Computed values

We ran rigid-ion Morse (force field) on SnZrSr2O6 (P4/m) ((001)-plane biaxial strain: +2%) and found that its total energy per atom referenced to zero strain is 9.920 meV per atom and its average of the two in-plane principal stresses (tension taken as positive) is 5.577 GPa.
We ran PBEsol on Li4NbO4 (I4/m) (+3% uniaxial strain along [100], other dimensions held) and found that its average nearest-neighbor distance is 1.945 angstrom, its smallest first-neighbour distance of niobium is 1.940 angstrom and its longest Nb–neighbour distance in the first coordination sphere is 1.942 angstrom.
When Ba2SeS (P4/mmm) ((001)-plane biaxial strain: +2.4%) is calculated with PBEsol, the lowest Γ-point phonon frequency excluding acoustic modes (imaginary reported as negative) is 54.94 cm-1.
We ran r²SCAN on InYN2 (R-3m) and found that its cell volume per atom is 14 A^3/atom.
When PbCdF4 (P4/mmm) is calculated with SevenNet-l3i5 (machine-learned potential), the modulus of rigidity (Hill average) is 20.85 GPa, the VRH Young's modulus is 57.32 GPa, the stiffness matrix element C11 is 109.4 GPa, the stiffness matrix element C12 is 64.80 GPa, the stiffness matrix element C13 is 50.69 GPa and the stiffness matrix element C33 is 132.9 GPa.
When Ga2BP3 (Imm2) (-1.5% biaxial strain in the (001) plane) is calculated with PBEsol+D3(BJ), the hole effective mass mh* harmonically averaged over directions is 0.246 m0.
When Cr3VSi4 (R3) ((0001)-plane biaxial strain: +2.4%) is calculated with LDA, the calculated Eg is 0.0 eV.
We ran r²SCAN on K2HF (P4/mmm) ((110)-plane biaxial strain: +2%) and found that its calculated Eg is 4.4 eV.